Co_4 on clean monoclinic WO₃(001), minimum-energy configuration found, non-reacted with the surface
functional: r2SCAN+rVV10
remark: this method missed its lab check
binding energy per atom against free atoms (positive if bound): 3.63 eV
energy to split into adsorbed clusters of 2 and 2 atoms: -0.48 eV

Si(111) surface with every top-layer Si capped by one OH, after 7.8 OH per nm² are exchanged for F, reaction OH(surface) + HF(g) → F(surface) + H2O(g), simulation cell with a 1.15 nm² cross-section parallel to the surface
functional: rev-vdW-DF2//r2SCAN+rVV10
remark: r2SCAN+rVV10 missed its lab check on metals
mean reaction energy (from zero up to this coverage): -0.27 eV
mean reaction energy (from 5.2 per nm² up to this coverage): -0.24 eV

clean Rh(111), surface Rh atom (bonded to 9 Rh, and to I of the adsorbate; level with the adsorbate-free surface's top heavy atom; one of 7 alike) beside reacted TiI4 (split into I3Ti (on Rh) and I (on Rh)), adsorption density 1.01 nm⁻²
functional: r2SCAN on r2SCAN+rVV10 geometries
remark: other products may be lower
Bader charge of Rh (ground state): -0.03 e
Bader charge of Rh (with the core hole, counting its charge): -0.14 e
range of the initial-state Rh 3d5/2 shifts over the like atoms (highest less lowest): 0.13 eV

hydroxylated α-cristobalite SiO₂(101) with 4.9 single silanols per nm², reaction O-Si(OEt)3* + H2O + H2O → O-Si(OH)(OEt)2* + EtOH + H2O (co-reactant's ligand exchange; following O-H* + Si(OEt)4 → O-Si(OEt)3* + EtOH; the grafted Si is bonded to one O of the surface), cell cross-section 1.63 nm² parallel to the surface
functional: RPBE//r2SCAN+rVV10
remark: r2SCAN+rVV10 missed its lab check on barriers; a lower path may exist
activation barrier (from the adsorbed state): 1.85 eV
transition-state energy (relative to the separated reactants): 1.26 eV
reverse barrier (from the adsorbed products): 1.00 eV
overall barrier (largest rise from any state to a later one, desorption included): 1.85 eV

clean Al(111), reaction BH3 → BH2* + H* (dissociative adsorption), cell cross-section 1.10 nm² parallel to the surface
functional: r2SCAN+rVV10
remark: this method missed its lab check on barriers
activation barrier (from the adsorbed state): 1.28 eV
transition-state energy (relative to the separated reactants): -0.33 eV
reverse barrier: 0.42 eV

corundum (Al₂O₃), Zr-on-Al substitution paired with a Si-on-Al substitution, charge -1, spin 1/2, about C1 symmetry, nucleus: Zr with 6 O at 2.10 to 2.23 Å, part of the defect and with the most spin
functional: PBEsol on HSE06 geometries
remark: hardly checked against measurements for such a metal; this charge is never the stable one; much of the isotropic part may be the PAW potential's error; the isotropic part is numerically unsure by about 3 MHz; the orbital term is left out, and may be large; the isotropic part lacks core polarization
isotropic ⁹¹Zr hyperfine coupling a: 71.4 MHz

Ge(100)(2×1) with two H atoms per dimer (one on each Ge), etch step (*Ge)2(*GeH)GeH + HF(g) + H2O(g) → (*Ge)2GeHF + *GeH2 + H2O(g) (HF breaking the Ge-Ge dimer bond, with H2O as the proton's relay), computational cell spanning 1.28 nm² in the surface plane
functional: r2SCAN+rVV10
remark: this method missed its lab check on barriers
activation barrier (from the adsorbed state): 1.55 eV

bare monoclinic HfO2(-111), N atom (in C6H18N3Sn; bonded to 2 C and Sn, and to Hf of the surface; one of 2 alike) of the adsorbed product of the step Sn(NMe2)4 → Sn(NMe2)3* + NMe2*, coverage 0.76 per nm²
functional: r2SCAN ΔSCF on r2SCAN+rVV10 geometries
remark: not checked against measurements; the product may have lower forms
core-level N 1s binding-energy shift (relative to N bonded to 2 C and Sn in gaseous Sn(NMe2)4): 0.64 eV
initial-state part of the N 1s shift (relative to N bonded to 2 C and Sn in gaseous Sn(NMe2)4): 1.90 eV
final-state (screening) part of the N 1s shift (relative to N bonded to 2 C and Sn in gaseous Sn(NMe2)4): -1.26 eV

stibnite S₃Sb₂ [Pnma, orthorhombic], Mo interstitial defect
functional: r2SCAN+rVV10
remark: the spin is unsure; a lower state may be missing
unpaired electrons (charge +6): 0.0
unpaired electrons (charge +4): 2
unpaired electrons (charge +3): 3
unpaired electrons (charge 0): 0.0
unpaired electrons (charge -1): 1
unpaired electrons (charge -3): 1

zincblende Si₀.₅Ge₀.₅, W-on-Si substitution, an ordered alloy, charge 0, spin 1, about Td symmetry, nucleus: Ge with 3 Si at 2.40 Å and 1 W at 2.49 Å, 2.49 Å from the atom with the most spin, mean of 4 alike
functional: DFT-HSE06
remark: the isotropic part lacks core polarization
principal ⁷³Ge hyperfine value (smallest in size): 15.1 MHz
principal ⁷³Ge hyperfine value (middle in size): 15.1 MHz
principal ⁷³Ge hyperfine value (largest in size): 17.7 MHz

defect complex of Al_In and F near the interface of amorphous HfO₂ on amorphous In₂O₃, 3.0 Å deep in a-In₂O₃, measured from interface 1
functional: HISS
remark: one site in one model; includes a wider rearrangement of the stack; not checked against measurements
binding energy (positive if bound) relative to a free F atom (Fermi level at the CBM of amorphous In2O3): 4.56 eV

the gas-phase reaction HfCpCl3 + Si(OH)(OSiH3)3 → Hf(OH)Cl3 + Si(OSiH3)3(cyclo[CHCHCHCHCH]), second reactant: a molecular model of a lone silanol; surface modeled: silica
functional: r2SCAN-D4//ωB97X-D3(BJ)
remark: not checked against measurements
reaction enthalpy at 298 K: 104.3 kJ/mol

aqueous cleavage of the Si-Si bond of SiH(OSiH3)(SiH3)-SiH3 (a cluster model of silicon's native oxide) by water (helped by H3PO4), 3 extra explicit H2O, [etchant] = 1 M, associative pathway
functional: ωB97M-V/C-PCM//B3LYP-D4
remark: this method missed its lab check
Gibbs energy barrier at 25 °C (largest rise from the reactants or any minimum reached first): 134.1 kJ/mol
log10 of the Eyring rate per bond in s⁻¹ (25 °C, 1 mol/L of etchant): -10.7

amorphous indium gallium zinc oxide with an atomic ratio of In:Ga:Zn = 1:4:1, Ga atom (bonded to 5 O; 3.86 Å from the defect) at an O vacancy holding one H (charge +1; as H on metal; the missing O was bonded to 3 Ga and 1 Zn; nearest metals Ga at 1.8 Å, Ga at 2.0 Å, Ga at 2.4 Å, Zn at 2.6 Å and Ga at 3.6 Å)
functional: LAK on r2SCAN geometries
remark: such values missed their lab check; a learned potential made the glass; the sign means little, as η is near 1
quadrupole coupling C_Q of ⁷¹Ga: 12.1 MHz

the first transition state in the aqueous cleavage of the Si-N bond of Si(OH)F2-NHSiH3 (a cluster model of silicon nitride) by two HF, 3 further explicit waters, etchant at 1 mol/L, its parts already together, associative path; at this point: Si-F forms and H transfer
functional: B3LYP-D4/C-PCM
Si-N distance (bond to the leaving group): 1.690 Å
magnitude of the imaginary frequency: 171 cm-1
Si-F distance (forming bond): 2.322 Å
angle between the forming bond and the bond to the leaving group: 83 degrees

OH-functionalized amorphous InGaZnO₄ (6.9 groups/nm²), reaction O-H* + AlMe2(OiPr) → O-AlMe(OiPr)* + CH4 (first ligand exchange), calculated in a cell of 1.16 square nanometers
functional: transition-state theory on r2SCAN+rVV10
remark: this method missed its lab check on barriers; one patch of a glass that a learned potential made
log10 of the rate constant of crossing the barrier in s⁻¹ (from the adsorbed state, 100 °C): 2.9
log10 of the rate constant of crossing the barrier in s⁻¹ (from the adsorbed state, 200 °C): 5.1
log10 of the rate constant of crossing the barrier in s⁻¹ (from the adsorbed state, 300 °C): 6.5
log10 of the rate constant of crossing the barrier in s⁻¹ (from the adsorbed state, 400 °C): 7.5